Calculated properties

AgIBr2(100) in C2/m, No. 12, slab thickness = 3.7 Å / PBEsol+D3(BJ) (remark: doubtful: it includes the strain energy of another functional's geometry) / surface formation energy: 0.24 J m⁻²
BaPdO3 in C2/m, No. 12 / MACE-MPA-0+D3(BJ) (machine-learned potential) / volume per atom: 15.1 Å³ per atom
Nb2RuTe4(110) in C2/m, No. 12, slab thickness = 7.1 Å / r2SCAN meta-GGA / average nearest-neighbour interatomic distance: 2.634 angstrom / film thickness (nucleus to nucleus): 6.228 angstrom / shortest nearest-neighbor distance: 2.522 angstrom
Y2Rh3GaGe4 in P-4m2, No. 115, point defect In_Ga, substituted fraction x = 1/4 / r2SCAN meta-GGA / a-axis lattice constant: 4.169 angstrom / lattice parameter c: 10.36 angstrom / mean distance between the dopant and its 4 nearest neighbours: 2.686 angstrom / ΔV/V (per-atom volumes): 0.981 %